{"compound": "Ce3Tl", "space_group": "No. 221", "method": "GGA-PBEsol", "DOS within ~0.2 eV of EF [states/eV per atom]": 3.300, "avg. Fermi velocity vF [10⁵ m/s]": 1.247, "spin polarisation near the Fermi level [%]": 37.49, "maximum local spin moment [μ_B]": 0.647}
{"compound": "Co4MgGe", "space_group": "P-6m2", "method": "GGA-PBE", "average volume per atom [Å³ per atom]": 12.2}
{"compound": "InGa3Al2P6", "space_group": "No. 8", "system": "ε_biax = +2.4% in the (100) plane", "method": "GGA-PBE", "cell parameter a [Å]": 20.37, "length of lattice vector b [Å]": 4.039, "cell length c [Å]": 6.996, "volumetric mass density [g cm⁻³]": 3.463, "nearest-neighbor distance averaged over all atoms [Å]": 2.406, "minimum distance from Al to its nearest neighbors [Å]": 2.378}
{"compound": "barium titanate", "space_group": "No. 38", "system": "+1.5% [001] uniaxial strain, lateral dimensions fixed", "method": "HSE", "theoretical smallest valence-to-conduction band gap at the same k-point [eV]": 4.048, "experimental value": "unstrained BaTiO3 (tetragonal, P4mm): smallest direct gap 3.13 eV (single crystal, 298 K, from k^2 extrapolation, optical absorption edge)"}
{"compound": "W2S3Se", "space_group": "Cm", "method": "HSE", "theoretical Eg [eV]": 1.37}
{"compound": "nickel disilicide", "space_group": "No. 225", "method": "GGA-PBE", "remark": "without LO-TO splitting", "top zone-centre optical mode [cm⁻¹]": 313}
{"compound": "ScInN2", "space_group": "No. 141", "method": "GGA-PBEsol", "average volume per atom [Å³ per atom]": 11.9}
{"compound": "Y3Sc4N7", "space_group": "R-3m", "system": "R-3m order with 43% unlike pairs", "method": "optB88-vdW", "remark": "doubtful: it includes the strain energy of another functional's geometry", "E_f [eV atom⁻¹]": -2.12}